DFT results

crystal  case  theory  remark  electron affinity [eV]
diantimony tritelluride  two-dimensional structure, both in-plane lattice constants changed by +1.5%  PBE+D3(BJ)  -  4.37
germanium(II) sulfide  two-dimensional structure, both in-plane lattice constants changed by +0.5%  PBEsol+D3(BJ)  doubtful: it relaxed to a cell whose proportions differ from the given one's by over 8%  3.38
SnGeSb4Te8  two-dimensional structure  DFT (PBE)  -  4.24
Sb6SSe4Te4  two-dimensional structure  DFT-LDA  doubtful  4.99